Task: estimate the r2SCAN result for Ir6Sn5B2 (P-62m).
Answer: root-mean-square displacement of Ir along one axis at 0 K 0.029 Å, root-mean-square displacement of Sn along one axis at 0 K 0.034 Å and root-mean-square displacement of B along one axis at 0 K 0.057 Å

Q: What does r2SCAN+rVV10 give for Cu2MoSe4 (P-42m)?
A: The root-mean-square displacement of Cu along one axis at 0 K is 0.049 Å, the root-mean-square displacement of Mo along one axis at 0 K is 0.036 Å and the root-mean-square displacement of Se along one axis at 0 K is 0.045 Å.

Task: estimate the r2SCAN+rVV10 result for BaS5Sn2 (Pccn).
Answer: root-mean-square displacement of Ba along one axis at 0 K 0.043 Å, root-mean-square displacement of Sn along one axis at 0 K 0.039 Å and root-mean-square displacement of S along one axis at 0 K 0.055 Å

Q: What does r2SCAN give for As2LaLi3 (P-3m1)?
A: The root-mean-square displacement of Li along one axis at 0 K is 0.094 Å, the root-mean-square displacement of La along one axis at 0 K is 0.036 Å and the root-mean-square displacement of As along one axis at 0 K is 0.043 Å.

Task: estimate the r2SCAN result for Ba2CaCrO6 (Fm-3m).
Answer: root-mean-square displacement of Ba along one axis at 0 K 0.039 Å, root-mean-square displacement of Ca along one axis at 0 K 0.043 Å, root-mean-square displacement of Cr along one axis at 0 K 0.039 Å and root-mean-square displacement of O along one axis at 0 K 0.064 Å

Q: What does r2SCAN+rVV10 give for BaS2Sr (P4/nmm)?
A: The root-mean-square displacement of Ba along one axis at 0 K is 0.038 Å, the root-mean-square displacement of Sr along one axis at 0 K is 0.044 Å and the root-mean-square displacement of S along one axis at 0 K is 0.056 Å.

Q: What does r2SCAN give for Ge6Rh7Sc4 (Im-3m)?
A: The root-mean-square displacement of Sc along one axis at 0 K is 0.049 Å, the root-mean-square displacement of Rh along one axis at 0 K is 0.033 Å and the root-mean-square displacement of Ge along one axis at 0 K is 0.037 Å.

Q: What does r2SCAN give for lanarkite-type lead oxymolybdate?
A: The root-mean-square displacement of Pb along one axis at 0 K is 0.037 Å, the root-mean-square displacement of Mo along one axis at 0 K is 0.040 Å and the root-mean-square displacement of O along one axis at 0 K is 0.073 Å.

Q: What does r2SCAN give for fluorite-type nickel disilicide?
A: The root-mean-square displacement of Ni along one axis at 0 K is 0.039 Å and the root-mean-square displacement of Si along one axis at 0 K is 0.047 Å.

Task: estimate the r2SCAN+U result for 4H-BaMn2O6Sr.
Answer: root-mean-square displacement of Ba along one axis at 0 K 0.035 Å, root-mean-square displacement of Sr along one axis at 0 K 0.042 Å, root-mean-square displacement of Mn along one axis at 0 K 0.034 Å and root-mean-square displacement of O along one axis at 0 K 0.057 Å

Q: What does r2SCAN give for Rh4Zr3 (R-3)?
A: The root-mean-square displacement of Zr along one axis at 0 K is 0.039 Å and the root-mean-square displacement of Rh along one axis at 0 K is 0.040 Å.

Task: estimate the r2SCAN result for AgAlO4Zn2 (I-42m).
Answer: root-mean-square displacement of Ag along one axis at 0 K 0.049 Å, root-mean-square displacement of Zn along one axis at 0 K 0.044 Å, root-mean-square displacement of Al along one axis at 0 K 0.045 Å and root-mean-square displacement of O along one axis at 0 K 0.055 Å

Task: estimate the r2SCAN result for pyrochlore-type In2O7Pd2.
Answer: root-mean-square displacement of Pd along one axis at 0 K 0.027 Å, root-mean-square displacement of In along one axis at 0 K 0.034 Å and root-mean-square displacement of O along one axis at 0 K 0.051 Å

Task: estimate the r2SCAN+U result for Fe8GaO16Zn3 (Pm).
Answer: root-mean-square displacement of Zn along one axis at 0 K 0.041 Å, root-mean-square displacement of Fe along one axis at 0 K 0.040 Å, root-mean-square displacement of Ga along one axis at 0 K 0.036 Å and root-mean-square displacement of O along one axis at 0 K 0.053 Å

Task: estimate the r2SCAN+rVV10 result for Fe2TaTe3 (P2_1/m).
Answer: root-mean-square displacement of Fe along one axis at 0 K 0.044 Å, root-mean-square displacement of Ta along one axis at 0 K 0.033 Å and root-mean-square displacement of Te along one axis at 0 K 0.037 Å

Q: What does r2SCAN give for BF4Ga (Pnma)?
A: The root-mean-square displacement of Ga along one axis at 0 K is 0.068 Å, the root-mean-square displacement of B along one axis at 0 K is 0.067 Å and the root-mean-square displacement of F along one axis at 0 K is 0.086 Å.

Q: What does r2SCAN give for BaCr2S4 (Pmmn)?
A: The root-mean-square displacement of Ba along one axis at 0 K is 0.040 Å, the root-mean-square displacement of Cr along one axis at 0 K is 0.042 Å and the root-mean-square displacement of S along one axis at 0 K is 0.049 Å.

Task: estimate the r2SCAN+U result for Ba2SrFe2O6 (I4/mmm).
Answer: root-mean-square displacement of Ba along one axis at 0 K 0.035 Å, root-mean-square displacement of Sr along one axis at 0 K 0.038 Å, root-mean-square displacement of Fe along one axis at 0 K 0.038 Å and root-mean-square displacement of O along one axis at 0 K 0.059 Å

Q: What does r2SCAN+rVV10 give for EuMg2Sb2 (P-3m1)?
A: The root-mean-square displacement of Eu along one axis at 0 K is 0.039 Å, the root-mean-square displacement of Mg along one axis at 0 K is 0.060 Å and the root-mean-square displacement of Sb along one axis at 0 K is 0.039 Å.

Task: estimate the r2SCAN+rVV10 result for TaS2 (tantalum disulphide) (R-3m).
Answer: root-mean-square displacement of Ta along one axis at 0 K 0.032 Å and root-mean-square displacement of S along one axis at 0 K 0.045 Å

Task: estimate the r2SCAN result for Al2F9In (P321).
Answer: root-mean-square displacement of In along one axis at 0 K 0.034 Å, root-mean-square displacement of Al along one axis at 0 K 0.043 Å and root-mean-square displacement of F along one axis at 0 K 0.062 Å

Q: What does r2SCAN+U give for Fe2SiO4 (iron(II) orthosilicate) (R-3)?
A: The root-mean-square displacement of Fe along one axis at 0 K is 0.041 Å, the root-mean-square displacement of Si along one axis at 0 K is 0.039 Å and the root-mean-square displacement of O along one axis at 0 K is 0.054 Å.

Task: estimate the r2SCAN result for Ba2N2Zn (I4/mmm).
Answer: root-mean-square displacement of Ba along one axis at 0 K 0.040 Å, root-mean-square displacement of Zn along one axis at 0 K 0.046 Å and root-mean-square displacement of N along one axis at 0 K 0.072 Å

Task: estimate the r2SCAN result for Zr6Pd7Al16 (Fm-3m).
Answer: root-mean-square displacement of Zr along one axis at 0 K 0.037 Å, root-mean-square displacement of Pd along one axis at 0 K 0.036 Å and root-mean-square displacement of Al along one axis at 0 K 0.050 Å